Calculated properties

When the Ru(0001) surface with a (2×2) quarter-monolayer oxygen overlayer at hcp sites and 11.9 subsequently adsorbed fluorine atoms per nm² (cell area 1.01 nm²) is calculated with r2SCAN+rVV10 (remark: a rebuilt layer, which a real surface needn't reach; from a provisional projection), the mean ICOHP per F-Ru bond, added F with 1 Ru neighbors is -4.61 eV and the mean ICOBI per F–Ru bond, added F with 1 Ru neighbours is 0.61.